{"formula": "YAl3N4", "sg": "Cm", "case": "interstitial H, an ordered alloy", "xc": "DD-RSH-CAM", "shortest H–N bond length, q = +1 [Å]": 1.01, "shortest H–Al bond length, q = -1 [Å]": 1.77}